First-principles data

Formula & Case & Method & Total spin population on the S atoms [electrons] & Total spin population on the Si atoms [electrons] \\
\hline
Si & sulfur–vacancy complex (SSi–VSi), Q = +1, S = 1/2, point group ~Cs & HSE06 & 0.01 & 0.99 \\